## surface reaction Ru(cyclo[CCHCHCHCHCH])_ads → Ru_ads + cyclo[CCHCHCHCHCH]_ads on Ru(10$\bar{1}$1)
rev-vdW-DF2 results
transition-state Ru–C bond length for the bond being broken: 2.62 Å
TS imaginary mode frequency with a frozen slab (absolute value): 92 cm-1
q$_{Bader}$(ads) at the TS: -0.62 e
zero-point energy correction to the forward activation energy: -0.07 eV